According to r2SCAN meta-GGA, hexagonal LaCo4B (space group P6/mmm) has a formation energy per atom of -0.10 eV/atom.

At the r2SCAN+rVV10 level, rhombohedral Cs2NaH (space group R-3m) shows a magnetic moment of 0.11 μB per atom.

According to r2SCAN meta-GGA, cubic TlTaO3 (space group Fd-3m) has a calculated density of 9.50 g/cm3 and an E_coh of 6.19 eV/atom.

At the r2SCAN+rVV10 level, Nb3InBi (space group I4mm) shows a formation energy per atom of 0.04 eV/atom.

At the r2SCAN+rVV10 level, ScGaTe2Se (space group P21/c) shows a formation energy per atom of -1.06 eV/atom.

According to r2SCAN+rVV10, monoclinic Ni3GaAs3 (space group Cm) has a volume per atom of 14.3 Å³ per atom.

According to r2SCAN meta-GGA, monoclinic Mn2AlGe2 (space group C2/m) has a volume per atom of 16.1 Å³ per atom.

At the r2SCAN meta-GGA level, trigonal Co2In2Si3 (space group P-3m1) shows a formation energy per atom of -0.25 eV/atom.

According to r2SCAN meta-GGA, MoMnC (space group Fdd2) has a magnetic moment of 0.00 μB per atom.

At the r2SCAN+rVV10 level, the (110) surface of Mn2TiGe (space group Fm-3m) shows a vacuum work function of 4.29 eV.

According to r2SCAN+rVV10, Cr2SiBi (space group P-6m2) has a magnetic moment of 0.00 μB per atom.

At the r2SCAN+U level, tetragonal Cu4Si3O10 (space group I41/amd) shows a magnetic moment of 0.00 μB per atom.

At the r2SCAN meta-GGA level, monoclinic NaAgSn2F10·2H2O (10-1) (space group C2/m) shows an ionisation energy of 7.14 eV.

At the r2SCAN+rVV10 level, tetragonal Bi3O2S2Cl (space group I4mm) shows a formation energy per atom of -1.06 eV/atom.

At the r2SCAN+U level, rhombohedral BaCoPtO4 (space group R3) shows a maximum local moment m_max of 2.47 Bohr magnetons, a saturation magnetic polarisation J_s of 0.04 T and a lowest energy among non-FM spin configurations, referenced to FM of -47 meV per magnetic atom.

According to r2SCAN meta-GGA, orthorhombic Ti2GeWN6 (space group Ibca) has a magnetic moment of 0.00 μB per atom.

At the r2SCAN meta-GGA level, orthorhombic Mo4N3 (space group Imm2) (non-spin-polarized) shows a volume per atom of 10.8 Å³ per atom.

In experiments on CdF2 (Fm-3m), the formation enthalpy is -700.4 kJ/mol (298 K, fluorine bomb calorimetry). At the r2SCAN meta-GGA level, fluorite CdF2 (space group Fm-3m) shows a formation energy per atom of -2.50 eV/atom.

At the r2SCAN+U level, orthorhombic NiZr2O5 (space group Cmmm) shows a magnetic moment of 0.00 μB per atom.

According to r2SCAN meta-GGA, cubic Ba3Al2Ir2O12 (space group Pn-3m) has a modulus of elasticity in shear of 95 GPa and a Young's modulus E of 240 GPa.

According to r2SCAN meta-GGA, trigonal Co2Pd3Zn4 (space group P-3m1) has a calculated density of 9.68 g/cm3, a decomposition energy ΔE_d (compound minus competing phases) of 103 meV/atom, an E_coh of 3.38 eV/atom and a D(E_F) of 0.62 per eV per atom.

According to r2SCAN meta-GGA, trigonal Au2InSn2Si3 (space group P-3m1) has a formation energy per atom of -0.05 eV/atom.

According to r2SCAN+U, rhombohedral Cd4NiO5 (space group R-3m) has a bulk modulus B_0 of 158 GPa.

At the PBEsol+DMFT at 600 K with a fixed double counting, paramagnetic level, triclinic NaV3S6 (space group P-1) (double counting: fixed, bands: pbesol, kelvin: 600) shows a DMFT bandgap E_g in the PM phase of 0.0 eV, a DMFT quasiparticle mass enhancement m*/m_b of 1.81, a Sommerfeld parameter γ per f.u. in dynamical mean-field theory (DMFT) of 52.1 mJ/(mol K²), a max. long-lived local moment m_z (DMFT, PM phase) of 0.77 Bohr magnetons and a maximum DMFT instantaneous local moment √⟨m_z²⟩ of 1.95 Bohr magnetons.

At the r2SCAN meta-GGA level, cubic W3In (space group Pm-3n) shows a calculated density of 16.63 g/cm3, a decomposition energy ΔE_d (compound minus competing phases) of 393 meV/atom, an E_coh of 6.18 eV/atom and a D(E_F) of 0.40 per eV per atom.

At the r2SCAN+rVV10 level, triclinic GeNb2O7 (space group P1) shows a formation energy per atom of -2.56 eV/atom.

At the r2SCAN meta-GGA level, trigonal Nb4V3Mn11 (10-13) (space group P-3m1) shows a γ_surf of 2.25 J/m².

According to r2SCAN meta-GGA, AlHfVO6 (space group Pc) has a calculated density of 6.55 g/cm3, a decomposition energy ΔE_d (compound minus competing phases) of 59 meV/atom and an E_coh of 6.63 eV/atom.

At the r2SCAN+U+rVV10 level, orthorhombic LaFeSnO5 (space group P212121) shows a volume per atom of 13.1 Å³ per atom.

According to r2SCAN+rVV10, tetragonal NiCoSnS4 (space group P4/nmm) (remark: the magnetic order is undecided) has a maximum local moment m_max of 0.54 Bohr magnetons, a saturation magnetic polarisation J_s of 0.00 T, an absolute spin polarisation at the Fermi level of 0.00 % and a lowest energy among non-FM spin configurations, referenced to FM of -3 meV per magnetic atom.

Measurements on Be3P2 (α, Ia-3) find a density of 2.25 g/cm³. According to r2SCAN meta-GGA, tetragonal Be3P2 (space group P42/nmc) has a calculated density of 2.24 g/cm3 and an E_coh of 3.96 eV/atom.

According to diffusion Monte Carlo on cohesion (with LDA's fixed nodes), Cs4SiBr3 (space group P-42m) has a diffusion Monte Carlo cohesive energy of 3.02 eV/atom.